Calculated properties

aqueous [Ni(C2H4N4)(H2O)5]²⁺, octahedral, triplet, ligand bound by 1 ring N, protonated at ring N; ligand, in any protonation state: 3-amino-1,2,4-triazole by B3LYP-D4/C-PCM with 12 explicit outer waters => mean bond length from Ni to the ligand's ring N 2.072 Å, mean bond length from Ni to water 2.115 Å, number of hydrogen bonds donated to the outer waters 11, number of hydrogen bonds accepted from the outer waters 3
aqueous [Ni(CHN4)(H2O)5]⁺, octahedral, triplet, ligand bound by 1 ring N; ligand, in any protonation state: tetrazolate by B3LYP-D4/C-PCM with 12 explicit outer waters => mean bond length from Ni to the ligand's ring N 2.080 Å, mean bond length from Ni to water 2.114 Å, number of hydrogen bonds donated to the outer waters 9, number of hydrogen bonds accepted from the outer waters 6